(10-11)-oriented GaAlO3 surface in R-3, d_slab = 8.1 Å
functional: PBE0@PBE
ionisation energy: 9.01 eV

(010)-oriented polar orthorhombic ZrO2 surface, d_slab = 15.3 Å
functional: LDA
ionisation energy: 7.13 eV

YAlO3, slab cut parallel to the (11-20) plane, film thickness ~8 Å, plane indexed on the ordered lattice, S replacing the outermost O atoms
functional: r2SCAN
ionisation energy: 7.75 eV

(110)-oriented SiO2 surface in C222_1, d_slab = 4.3 Å
functional: PBE0@PBE
ionisation energy: 10.13 eV
lab value: SiO2 (amorphous): ionisation energy = 9.4 eV

(010)-oriented InGaN2 surface in Pmc2_1, d_slab = 17.5 Å
functional: PBE+D3
ionisation energy: 5.12 eV

CdCl2 in R-3m, sheet, 2 layers
functional: LDA
ionisation energy: 8.15 eV

In5P3As2 in R3m, (11-20) surface, 6.4 Å film
functional: r2SCAN
ionisation energy: 5.31 eV

HgZnSe2 in R3m, (11-20) surface, 8.5 Å film
functional: PBE
ionisation energy: 5.60 eV